Calculated properties

With HSE06, we obtain for a Si dangling bond (backed by two Si and one O) near the interface of SiO2 on Si(001) (model 3) (0.7 Å into the Si from interface 2, total charge 0, reaction: Si• + H2O → Si-OH + H) (remark: one path at one site in one model; the released atom ends up bonded, not free; an end point may not be fully relaxed; the path dips below its end; not checked against measurements) an energy of reaction (final minus initial state) of -0.85 eV. With transition-state theory on r2SCAN+rVV10, we obtain for the reaction PhSH → SPh* + H* (by S-H scission; PhSH = benzenethiol) on W(110) (clean surface) (1.13 nm² slab cell, gas phase at 10 Pa) (remark: this method missed its lab check on sticking probabilities; an upper limit; no saddle was found) a log10 of the net rate per site in s⁻¹ at 150 °C, for this reaction in the absence of competing ones of 4.4, a log10 of the net rate per site in s⁻¹ at 250 °C, for this reaction in the absence of competing ones of 4.3, a log10 of the net rate per site in s⁻¹ at 350 °C, for this reaction in the absence of competing ones of 4.3 and a log10 of the net rate per site in s⁻¹ at 450 °C, for this reaction in the absence of competing ones of 4.3. Calculations on an O vacancy near the interface of amorphous La2O3 on amorphous SiO2 (0.5 Å into the amorphous La2O3 from interface 1, total charge +2, reaction: H in the O vacancy + H on a nearby anion → the vacancy + H2) with r2SCAN + harmonic transition-state theory (remark: one path at one site in one model; more than one step, with one saddle converged; only H's modes are counted; no tunnelling; not checked against measurements) yield a KIE (k_H/k_D) of the forward reaction at 125 °C of 3.0 and a KIE (k_H/k_D) of the forward reaction at 400 °C of 1.9. Calculations on the reaction Ga(C2H5)3(g) → Ga(C2H5)2* + C2H5* (dissociative adsorption) at the two atoms of one dimer (bare As and bare As) on clean GaAs(001)-β2(2×4) (topmost dimer, cell area 2.55 nm²) with RPBE//r2SCAN+rVV10 (remark: r2SCAN+rVV10 missed its lab check on barriers) yield a transition-state energy relative to the adsorbed state of 1.36 eV, a relative energy of the transition state (zero = separated reactants) of 1.76 eV, a reverse barrier of 1.82 eV and an overall energy barrier (largest rise from any state to a later one) of 1.76 eV. Calculations on the reaction In (adatom) + Al (top layer) → In (top layer) + Al (adatom) (incorporation of an adatom) on AlN(11-20) surface without adsorbates (1.07 nm² simulation cell) with rev-vdW-DF2//r2SCAN+rVV10 (remark: not checked against measurements) yield an incorporation energy (negative if favourable) of 2.66 eV. With transition-state theory on rev-vdW-DF2//r2SCAN+rVV10, we obtain for tricarbonyl(1,3-cyclohexadiene)ruthenium adsorbed on AlN(0001) with every outermost Al atom capped, 75% by NH2 and 25% by NH3 (1.00 nm² slab cell, gas phase at 10 Pa) (remark: not checked against measurements; the polar slab has an unscreened field) a log10(θ) at adsorption-desorption equilibrium for the intact molecule, 250 °C, reactions ignored of -9.7. Calculations on GaN, layered hexagonal, buckling suppressed by constraint, cation-site dopants Ca (16.7%) and Ge (16.7%) (stress-free, Ga32Ca8Ge8N48 SQS supercell, one configuration) with r2SCAN+rVV10 yield a volume/cation of 23.49 Å³ and a c/a ratio of 1.352. With r2SCAN+rVV10, we obtain for the reaction H2O(g) → OH* + H* (dissociative adsorption) at the two atoms of one dimer (bare Ge and bare Ge) on 2×1-reconstructed clean Si(001) (2.36 nm² simulation cell) (remark: this method missed its lab check on barriers; the adsorbed state is at another site) a transition-state energy relative to the adsorbed state of 1.04 eV. Calculations on the gas-phase dissociative ionization e⁻ + SnF2Cl2 → SnFCl2⁺ + F + 2 e⁻ with CCSD(T)//ωB97X-D3(BJ) (remark: not checked against measurements) yield a 0 K thermochemical threshold energy of 13.73 eV. Calculations on CCHCHCHCC* → CCCHCHCC* + H* on Mo(321) with harmonic transition-state theory on RPBE//rev-vdW-DF2 yield a log10 k_fwd (s⁻¹) at 200 °C of 3.7, a log10 k_fwd (s⁻¹) at 300 °C of 5.4, a log10 k_fwd (s⁻¹) at 400 °C of 6.6 and a log10 k_b (s⁻¹ per site, unit coverages) at 300 °C of 1.0. Calculations on an O atom (bonded to 3 In; to 3 In and 1 Zn without the defect; 2.51 Å from the defect) at an O vacancy (charge 0; the missing O was bonded to 2 In and 1 Ga; nearest metals Ga at 1.5 Å, In at 1.8 Å, In at 2.5 Å, Ga at 3.4 Å and Zn at 3.5 Å) in amorphous In-Ga-Zn-O (In:Ga:Zn = 3:1:2) with HSE06 on r2SCAN geometries (remark: such values missed their lab check; a learned potential made the glass) yield a ¹⁷O C_Q of 3.68 MHz. With r2SCAN+rVV10, we obtain for a free-standing (112) slab of tetragonal (P42/nmc) Hf0.5Zr0.5O2 with 8 cation layers (planes indexed in a 3.6 × 3.6 × 5.2 Å lattice, alternating hafnium and zirconium planes, NH replacing oxygen at 1 site(s) per 37 Å² on each face) (remark: not checked against measurements; it may have no barrier to the lower form; sensitive to the arrangement of H; only metastable) a mean d(cation–NH) for NH bonded to 2 cations on the face with higher E_vac of 2.18 Å, a mean Bader charge on NH coordinated to 2 cations on the higher-vacuum-level side of -1.18 e, an average metal–oxygen bond distance for O bonded to 3 cations on the side with the higher vacuum level of 2.15 Å and an average Bader charge of O bonded to 3 cations at the surface with the higher vacuum level of -1.31 e. Calculations on SiMe3Cl adsorbed on 4H-SiC(0001), with one OH on each top Si atom (molecularly adsorbed at 1.02 per nm²) with r2SCAN+rVV10 (remark: not checked against measurements; an idealized termination) yield an adsorption energy, defined as E(adsorbate/surface) − E(surface) − E(free adsorbate) of -0.40 eV. Calculations on the gas-phase dissociative ionization e⁻ + IrMeCl3 → IrCl3 + CH3⁺ + 2 e⁻ with PBE0-D3(BJ)//ωB97X-D3(BJ) (remark: not checked against measurements) yield a 0 K thermochemical threshold energy of 12.25 eV. With ωB97X-D3(BJ), we obtain for the transition state of the gas-phase abstraction Ru(cymene)(chd) + H → Ru(cyclo[CH2CHCHCHCHCH])(cymene) + H2 (doublet path; chd: 1,3-cyclohexadiene, cymene: p-cymene) a length of the C-H bond being cleaved of 1.28 Å, a Mayer bond order of the scissile carbon–hydrogen bond of 0.55, an interatomic distance of the nascent H-H bond of 1.01 Å and a H-H Mayer bond order (forming bond) of 0.39. Calculations on Cl* on Ru(0001) with 15.7 pre-adsorbed Si* per nm² (periodic surface cell of 1.02 square nanometres) with rev-vdW-DF2 (remark: the layer is metastable) yield a nearest-neighbour Cl_ads–Si_surf distance of 2.10 Å. Calculations on an O atom (bonded to 3 Zn; 3.74 Å from the defect) at an O vacancy (charge +2; the missing O was bonded to 1 In and 3 Zn; nearest metals Zn at 1.9 Å, In at 2.6 Å, Zn at 2.7 Å, Zn at 2.7 Å and Zn at 3.1 Å) in non-crystalline In-Zn oxide of metal composition In:Zn = 1:3 with r²SCAN (remark: not checked against measurements; a learned potential made the glass; without the cell's charged background, about 0.2 eV higher per unit of positive charge; with the core hole its sign may differ) yield an O 1s binding energy shift without final-state effects, relative to the O average in the defect-free film of -0.16 eV and an initial-state contribution to the O 1s binding energy shift, referenced to the same atom with no defect present of 0.26 eV. Calculations on an MFM capacitor at V = 0 (film: Pca21 HfO2 (111), both electrodes: MoN (0001) with N termination) (6 cation layers, mismatch taken up by straining the NiAs-type MoN, abrupt interfaces, no domain walls, P = 0 taken at cubic fluorite) with LDA on r2SCAN+rVV10 geometries (remark: not checked against measurements; the electrode is strained by up to 5.9%; an electrode reconstructed) yield an out-of-plane electric field in the film (negative when opposite to the polarization) of -1.2 MV/cm. With ωB97M-V//ωB97X-D3(BJ), we obtain for the product complex of the gas-phase reaction Si(CH3)3(OCH3) + Si(O)(OSiH3)3 → Si(CH2)(CH3)2(OCH3) + Si(OH)(OSiH3)3 (doublet; second reactant: a molecular model of a non-bridging oxygen, which is an Si-O radical; surface modeled: silica) (remark: not checked against measurements) a ΔH_298 with respect to the isolated reactants of -126.3 kJ mol⁻¹. Calculations on intralayer interstitial O in free-standing monolayer WSe2 (2H phase) with r2SCAN+rVV10 (remark: not checked against measurements) yield a binding energy of the free neutral atom to the sheet (positive if bound) of 3.21 eV. With RPBE-D3//r2SCAN+rVV10, we obtain for SiHCl3 adsorption on clean Ia-3 Y2O3(111) (coverage 0.52 per nm², reacted: split into SiHCl2 (on O) and Cl (on Y), 1 Si-Cl bond opened) (remark: not checked against measurements; other products may be lower) a reactive adsorption energy E_ads vs. gas-phase adsorbate (more negative = stronger binding) of -3.39 eV. With RPBE//rev-vdW-DF2, we obtain for the reaction CN* → C* + N* on Co/Si-terminated CoSi(100) an E_a from the adsorbed reactant of 2.55 eV. With HSE06, we obtain for a W_i center in B-Ta2O5 in C2/c, monoclinic (remark: a lower state may be missing; a further charge may be stable; this method missed its lab check) an upper limit of the stable charge-state range of 6 e and a lowest stable defect charge state of 0.00 e. With r2SCAN+rVV10, we obtain for an isolated slab with 8 metal-atom layers built from bulk ferroelectric Pca21 HfO2 in the (011) orientation (bulk P along [001], NH-substituted surfaces (3 O replaced per 37 Å² on each)) (remark: not checked against measurements) a cation layer 7 effective coordination number (layers numbered from the +P face) of 6.5 and a cation layer 8 effective coordination number (layers numbered from the +P face) of 5.4.